We ran r2SCAN on Ga8Ge (C2/m) and found that its DOS near E_F (about ±0.4 eV) is 0.360 states/eV per atom.
We ran r2SCAN on a neutral gallium vacancy (V_Ga) (4-fold site) in Al1 Ga5 Sc4 (No. 83) (30-atom supercell, elemental reference states) and found that its defect formation enthalpy ΔH_f is 1.99 eV.
We ran PBEsol on the As1 Bi1 Se1(110) surface (No. 62) (slab thickness = 5.2 Å) and found that its E_surf is 0.36 J/m^2.
We ran LDA on a substitutional bismuth impurity at the silicon site (Bi_Si) in Hf3 Si2 (No. 127) (substituted fraction x = 1/12) (remark: doubtful: it includes the strain energy of another functional's geometry) and found that its ΔE_sub is 2.73 eV.
When AgRh3Pt5 (Fmm2) is calculated with PBEsol, the DOS near E_F (about ±0.4 eV) is 1.577 states/eV per atom.
When a substitutional tellurium impurity at the bromine site (Te_Br) in a sheet of Br2 Nb1 S2 (substituted fraction x = 1/12) is calculated with HSE06, the ΔE_sub is 1.86 eV.
When neutral sulfur on the selenium site (S_Se) in Mg1 S2 Se1 Zn2 (No. 8) (36-atom supercell, elemental reference states) is calculated with r2SCAN+rVV10, the defect formation enthalpy ΔH_f is -0.41 eV.
We ran HSE12 on the Al5 As2 P2 Sb1(11-20) surface (No. 160) (slab thickness = 6.0 Å) and found that its ionization potential is 5.69 eV.
When a substitutional copper impurity at the titanium site (Cu_Ti) (12-fold site) in Te4 Ti5 (No. 87) (substituted fraction x = 1/15) is calculated with r2SCAN+rVV10, the ΔE_sub is 1.04 eV.
We ran LDA on the Ag1 Hf1 Ta1(101) surface (No. 129) (slab thickness = 12.8 Å) and found that its DOS near E_F (about ±0.2 eV) is 0.967 states/eV per atom.
When a 2D form of Cu2 S1 Te1 (No. 99) (thickness 1 layer) is calculated with r2SCAN+D3(BJ) (remark: doubtful), the work function Φ is 6.31 eV.
We ran r2SCAN on neutral indium on the magnesium site (In_Mg) (next to 1 Ga, 8 In and 3 Mg) in Ga1 In5 Mg4 (No. 2) (30-atom supercell, elemental reference states) and found that its defect formation enthalpy ΔH_f is 0.33 eV.
When a substitutional yttrium impurity at the calcium site (Y_Ca) in Ca1 Pt3 Sc2 (No. 123) (substituted fraction x = 1/4) is calculated with r2SCAN+SOC, the DOS near E_F (about ±0.4 eV) is 0.498 states/eV per atom.
When the Au2 Cs1 P1(010) surface (No. 63) (slab thickness = 21.6 Å) is calculated with PET-MAD-S 1.6 (machine-learned potential), the E_surf is 0.21 J/m^2.
We ran r2SCAN on the (100) surface of TaV5C4 (C2/m) (12.3 Å film) and found that its DOS near E_F (about ±0.2 eV) is 0.801 states/eV per atom.
When neutral tellurium on the yttrium site (Te_Y) (next to 4 Bi and 2 Te) in Bi4 Te1 Y5 (No. 87) (30-atom supercell, elemental reference states) is calculated with MACE-MPA-0 (machine-learned potential), the defect formation enthalpy ΔH_f is 3.68 eV.
We ran r2SCAN on a substitutional calcium impurity at the barium site (Ca_Ba) (site 1 of 2) in Ba3 La1 Te4 (No. 65) (substituted fraction x = 1/12) and found that its ΔE_sub is 0.98 eV.
We ran PBEsol on Pt5B2 (C2/c) and found that its enthalpy of formation is -0.20 eV/atom.
When Ba1 O6 Sc1 Sr1 Ti1 (No. 216) is calculated with vdW-DF-cx (remark: doubtful: the cell and its end members may not have kept one structure), the mixing energy relative to Ba2ScTiO6 and Sr2ScTiO6 in the Fm-3m structure is 5.736 meV atom⁻¹.
When La5 Pt1 Zn4 (No. 123) is calculated with HSE06, the calculated bandgap is 0.00 eV.
When a substitutional rhenium impurity at the zirconium site (Re_Zr) (3-fold site) in hexagonal ZrO (substituted fraction x = 1/18) is calculated with HSE06, the DOS near E_F (about ±0.4 eV) is 0.182 states/eV per atom.
When neutral hafnium on the germanium site (Hf_Ge) in Ge1 Hf2 Nb1 (No. 123) (32-atom supercell, elemental reference states) is calculated with r2SCAN, the defect formation enthalpy ΔH_f is 2.23 eV.
We ran PBEsol on a substitutional lead impurity at the antimony site (Pb_Sb) in Cu1 Eu1 Sb1 (No. 194) (substituted fraction x = 1/8) and found that its a-axis lattice constant is 4.451 Å, its c is 8.149 Å, its average distance from the dopant site to its 3 nearest neighbors is 2.600 Å and its change in average atomic volume is 0.428 %.
When Br12 Cs4 Pb3 Sn1 (No. 87) is calculated with mBEEF (remark: doubtful: it includes the strain energy of another functional's geometry), the mixing energy relative to CsPbBr3 and CsSnBr3 in the P4/mbm structure is 0.965 meV atom⁻¹.